Calculated properties

1. Mn$_2$Sb$_2$Te$_5$ (P$\bar{3}$m1, No. 164): DFT-LDA (remark: doubtful: it includes the strain energy of another functional's geometry) E$_{form}$ -0.03 eV atom⁻¹